α-cristobalite SiO₂(101) slab bearing 4.9 single silanols (≡Si-OH) per square nanometer of surface, band of the Hf-N stretch of NH2 bonded to Hf and N (one mode per cell) at the reacting site after the step O-HfCl3* + N2H4 → O-HfCl2(NHNH2)* + HCl (earlier: HfCl4 binds at O-H and loses Cl as HCl), supercell cross-section 1.6 nm²
functional: PBEsol
remark: such values missed their lab check in r2SCAN+rVV10; another conformer than in r2SCAN+rVV10; the product may have lower forms; less sure, as it couples to atoms that were held
harmonic normal-mode frequency: 358 1/cm